crystal & case & method & remark & avg. bond length (stretching bonds) [Å] \\
\hline
α-cristobalite SiO$_{2}$(101) slab bearing 4.9 single silanols (≡Si-OH) per square nanometer of surface & band of the O-H stretch of hydrogen-bonded OH2 bonded to Y (one mode per cell) at the reacting site before the step Y-O-H* + HfCl4 → Y-O-HfCl3* + HCl (earlier: YCp3 binds at O-H and loses Cp as CpH, then H2O replaces the grafted group's Cp with OH, releasing CpH (twice)), simulation cell of 1.6 nm² & rev-vdW-DF2 & one OH had gained or lost an atom beforehand, which the equation doesn't show & 1.006 \\
H-terminated Si(111) (apart from the reaction site) & band of the Si-H stretch of SiH bonded to three Si (one mode per cell) beside the reacting site before the step SiH2Cl2(g) → SiH2Cl* + Cl* (at two neighbouring top atoms (bare Si and bare Si)), simulation cell of 1.2 nm² & rev-vdW-DF2 & - & 1.508 \\
β-Si3N4(0001) with 6.0 NH2 and 6.0 NH per nm² & band of the antisymmetric Hf-N stretch of NH2 bonded to Hf (2 modes per cell) at the reacting site after the step N-HfCl(NH2)2* + NH3 → N-Hf(NH2)3* + HCl (earlier: HfCl4 binds at N-H and loses Cl as HCl, then NH3 replaces the grafted group's Cl with NH2, releasing HCl (twice)), 1.5 nm² cell & rev-vdW-DF2 & the product may have lower forms & 2.110 \\